compound  space group  case  functional  d(Mg–As) for the 4 closest As atoms [Å]  Mg–As bond-stretching force constant (4 nearest As neighbours) [eV/Å²]
zinc-blende gallium arsenide  F$\bar{4}$3m  Mg-for-Ga substitution ($\mathrm{Mg_{Ga}}$), defect charge of -1  HSE06 hybrid DFT  2.53  5.4